Task: estimate the PBE+U result for CdMn4O8V [C2].
Answer: a 20.14 Å, lattice parameter b 6.355 Å, unit-cell edge length c 5.543 Å and cell angle beta (conventional cell) 99.30 degrees